First-principles data

[r2SCAN] Nb6V in C2/m: mean V-site bond distance (CN = 8) = 2.779 Å